Mo2WTaN4 [P-3m1], Mo-site Mn, 1/8 substitution
functional: r2SCAN+rVV10
substitutional energy: 0.0 eV

Mg3Ca [P63/mmc]
functional: PBEsol
DOS within ~0.4 eV of EF: 0.610 states/eV per atom

Ni4PtIr3Si8 [Pm], neutral Ir vacancy defect (next to 4 Ir and 6 Si), simulation box of 32 atoms
functional: PBEsol
DOS within ~0.4 eV of EF: 0.275 states/eV per atom

SnIn3Au2Pd [P-1]
functional: PET-OMAD-S (machine-learned potential)
remark: doubtful: the cell and its end members may not have kept one structure
enthalpy of mixing ΔH_mix from the C2/m end members PdAu2Sn4 and PdAu2In4: -1.816 meV per atom

CoNi [Pnma], (100) surface, 8.5 Å film
functional: HSE06
DOS within ~0.2 eV of EF: 0.257 states/eV per atom
near-EF spin polarization: -5.65 %
largest single-site spin moment (m_max): 2.226 μB

NpOSe [P4/nmm]
functional: r²SCAN
magnetic moment per atom: 1.0 Bohr magnetons per atom

Ru2FeAl [R-3m], Co substituting for Fe, 1 in 8
functional: PBEsol+DMFT
highest long-lived on-site d-electron moment in the paramagnetic (PM) phase: 2.503 μB
largest instantaneous d-shell magnetic moment: 2.765 μB

Ag6Au2Mn [C2/m], (0 0 1) face, slab thickness = 6.0 Å
functional: PBEsol+DMFT
highest long-lived on-site d-electron moment in the paramagnetic (PM) phase: 3.868 μB
largest instantaneous d-shell magnetic moment: 3.941 μB

InSeO3F [P21/m]
functional: TM
CBM effective mass: 0.58 m_0

ordered In0.25Al0.75P0.5As0.5 [Cm], (0 1 0) face, slab thickness = 6.0 Å
functional: LDA
remark: doubtful: it includes the strain energy of another functional's geometry
E_surf: 1.0 J m⁻²

cubic Laves phase Cr2Ti
functional: PBEsol
DOS within ~0.4 eV of EF: 0.660 states/eV per atom

GaSe, neutral Se on the Ga site in a sheet, simulation box of 36 atoms
functional: r²SCAN
calculated maximum bandgap in the neighbourhood of the Fermi energy: 1.046 eV
calculated ε(lowest unoccupied) − ε(highest occupied): 0.000 eV

PdNiCs2C4N4Br2 [I4/mmm]
functional: PBEsol+SOC
largest single-site spin moment (m_max): 1.440 μB
max. abs. orbital moment on a single atom: 0.104 μB

ordered Ga0.5Al0.5Bi [I-42d], (1 1 0) face, slab thickness = 9.0 Å
functional: PBEsol
ionization potential: 4.2 eV

HfTeSe4, Se-site Br (next to 2 Hf and 1 Te) in a sheet, 1/24 substitution
functional: AM05
remark: doubtful: it includes the strain energy of another functional's geometry
substitutional energy: 0.1 eV

CuRhMg2Ba4 [P-6m2]
functional: r²SCAN
a-axis length: 4.661 angstrom
length of lattice vector c: 17.56 angstrom